DFT results

Within DD-r2SCANH, Cs2InF5 (P4/mmm) is found to have a calculated largest energy gap near the Fermi level of 10.80 eV and a calculated HOMO-LUMO gap of 10.80 eV.

A neutral V_Cd center (site 2 of 2) in tetragonal ordered Mg0.25Cd0.75Te (I-42m) (simulation box of 32 atoms) was studied in PBEsol, where its calculated largest energy gap near the Fermi level equals 1.129 eV and its calculated HOMO-LUMO gap equals 0.000 eV.